First-principles data

amorphous ternary oxide containing gallium and zinc in a mole ratio of 1 to 2, O atom (bonded to 1 Ga and 3 Zn at 1.87 to 2.18 Å) (the lower in coupling of 2 such), quenched, defect-free, sample ID 4 / LAK on r²SCAN geometries (remark: such values missed their lab check; a learned potential made the glass) / ¹⁷O QCC (C_Q) -2.37 MHz
surface reaction Al(N(CH$_3$)$_2$)3Cl(ads) → Al(N(CH$_3$)$_2$)2Cl(ads) + N(CH$_3$)$_2$(ads) on RuAl(110) with mixed Al/Ru termination / RPBE//rev-vdW-DF2 / activation barrier relative to the adsorbed reactant 0.34 eV
wurtzite GaN with 16.7% Mg and 16.7% Sn on the cation sublattice, no applied stress, one SQS realization with cell contents Ga$_{32}$Mg$_8$Sn$_8$N$_{48}$ / DFT-LDA (remark: not checked against measurements) / lattice parameter a 3.235 Å / c-axis length 5.237 Å
single oxygen vacancy flanked by 2 N that substitute for 2 O, near the interface of amorphous SiO$_2$ on amorphous InGaZnO$_4$, 1.6 Å from interface 1 on the amorphous SiO$_2$ side / hybrid DFT (HSE06) (remark: one site in one model) / net spin moment, q = +3 1 μB / max. Hirshfeld spin per atom (N, q = +3) 0.57 μB
intermediate state in Sn-O bond cleavage by F⁻(aq) in SnO$_2$ modeled as the cluster SnF$_3$-OSn(OH)$_3$, 3 further explicit waters, etchant at 1 mol/L, a path on which the metal first binds the new group; at this point: with the bond whole and a new group other than water on the metal / ωB97M-V/SMD//B3LYP-D4 / Wiberg bond index (WBI) for the Sn-O bond to the departing group 0.41 / IAO-derived charge of the tin center 2.10 e / IAO charge on the leaving O -0.86 e
NbC (Fm$\bar{3}$m), Sn diffusion via vacancies, substituting for C, as a complex with a vacant C site / RPBE on r²SCAN geometries (remark: not checked against measurements; the ideal crystal is unstable in this method; activation energies built on it missed their lab check) / E$_m$ (3D) 2.61 eV / peak energy of the highest impurity–vacancy exchange step, measured from the most strongly bound impurity–vacancy pair 2.32 eV
alpha-Al2O3 (R-3c), Pd on Al's site, charge -1, spin 1, about C3 symmetry, nucleus: Pd with 6 O at 2.07 to 2.18 Å, part of the defect and with the most spin / DD-PBE0 on HSE06 geometries (remark: transition-metal guests' couplings missed their lab check; the orbital term is left out, and may be large) / Pd-105 anisotropic hf coupling b (A$_{parallel}$ = a$_{iso}$ + 2b) 2.43 MHz
Mo(CO)6 on the hydroxylated (001) facet of monoclinic-phase HfO2 bearing 7.6 bridging OH nm⁻², molecular adsorption, coverage 0.95 nm⁻² / rev-vdW-DF2//r²SCAN+rVV10 (remark: not checked against measurements) / electronic adsorption energy ΔE$_{ads}$, exothermic negative -0.53 eV